DFT (LDA) run on Ca4Ga2Al (space group R-3m) finished: average DOS within approximately ±0.2 eV of the Fermi level = 0.556 states/eV per atom